Calculated properties

| Formula | Symmetry | System | Functional | E − E_β-Sn [meV per atom] |
|---|---|---|---|---|
| bct Sn | I4/mmm | started as I4/mmm | MACE-MPA-0 (machine-learned potential) | 33.42 |